First-principles data

We ran r²SCAN+rVV10 on a shorted metal-ferroelectric-metal structure of Pca2_1 ZrO2(111) with Ru(0001) as top and bottom electrodes (6 cation planes thick, hcp Ru strained to fit the film, abrupt single-domain model, polarization counted from cubic fluorite, with 1/2 H added for each outermost cation at its top interface, polarized toward the top interface, at the interface that the polarization points toward) (remark: not checked against measurements) and found that its areal density of contacts from the film's H to the electrode's Ru is 4.4 per nm², its shortest length of contacts from the film's H to the electrode's Ru is 1.66 Å, its mean length of contacts from the film's H to the electrode's Ru is 1.66 Å, its areal density of contacts from the film's O to the electrode's Ru is 6.6 per nm², its shortest length of contacts from the film's O to the electrode's Ru is 2.05 Å and its mean length of contacts from the film's O to the electrode's Ru is 2.12 Å.